Calculated properties

H2P2ZrO6 (P-3)
functional: HSE06+D3
calculated band gap: 6.18 eV

ErMn$_2$Ge$_2$(100) (I4/mmm, no. 139), 3.9 Å film
functional: PBEsol
magnetic moment per atom: 1.72 μ_B/atom

Mg2AlGa3S4Se4 (P1)
functional: r2SCAN
remark: doubtful
m$_h$* (harmonic average over directions): 1.128 m₀

ThNiAl (P31m)
functional: r2SCAN
near-Fermi-level density of states (DOS, window half-width ≈ 0.4 eV): 0.532 states/eV per atom

NiAlNO(100) (P4/nmm, no. 129), 7.1 Å film
functional: PBEsol
calculated band gap: 0.00 eV

Nb$_5$WC$_3$ (P3m1, no. 156)
functional: r2SCAN
unit-cell parameter a: 3.121 Å
cell length c: 14.74 Å

KNOF$_2$(100) (Pnma, no. 62), 10.3 Å film
functional: r2SCAN
E$_{surf}$: 0.23 J m⁻²

SrCu2Se2 (P-3m1), neutral Sr vacancy, 45-atom cell, from the pure elements
functional: HSE06
remark: doubtful: it includes the strain energy of another functional's geometry
energy of formation: 5.03 eV

Ba$_6$Sr$_2$Mg (Cm, no. 8)
functional: r2SCAN
average distance between Ba and its 14 nearest neighbours: 4.503 Å
average distance between Sr and its 14 nearest neighbours: 4.488 Å

MgInVCl6 (P312), (11-20) surface, 12.6 Å film
functional: r2SCAN+rVV10
remark: doubtful: the result may have an error that comes from the set-up or the analysis
largest on-site spin moment: 1.867 μB

AuInSe$_2$ (Fmm2, no. 42)
functional: HSE06
volume per atom: 29.7 Å^3/atom

LuB2C (Pbam), neutral Lu vacancy, 32-atom cell
functional: HSE06
near-Fermi-level density of states (DOS, window half-width ≈ 0.4 eV): 0.138 states/eV per atom

Ca$_3$InN$_3$ (P6$_3$/m, no. 176), neutral hydrogen interstitial ($\mathrm{H_{i}}$), 28-atom cell
functional: PBEsol
total spin magnetic moment of the cell: 0.933 μB
largest on-site spin moment: 0.044 μB

MgScPt(001) (Pnma, no. 62), 12.4 Å film
functional: r2SCAN+SOC
E$_{surf}$: 1.34 J m⁻²

BaCaRu$_2$O$_8$ (P$\bar{1}$, no. 2), chlorine on the oxygen site ($\mathrm{Cl_{O}}$) (4-fold site), 1 in 24
functional: HSE06
unit-cell parameter a: 5.450 Å
cell length c: 22.70 Å
mean distance between the dopant and the closest atom: 2.237 Å
change in cell volume per atom: 2.798 %

La$_8$Ir$_3$PdAu$_4$ (R$\bar{3}$m, no. 166), neutral lanthanum vacancy ($\mathrm{V_{La}}$) (next to 3 Au, 2 Ir and 1 Pd), 32-atom cell
functional: vdW-DF-C09
near-Fermi-level density of states (DOS, window half-width ≈ 0.4 eV): 0.618 states/eV per atom